Formula & Space group & Functional & Layer exfoliation energy [meV/Å²] \\
\hline
tetragonal bismuth oxybromide & P4/nmm, No. 129 & r2SCAN+D4 & 15.5 \\
Ac2BiI2 & R-3m, No. 166 & r2SCAN+rVV10 & 11.3 \\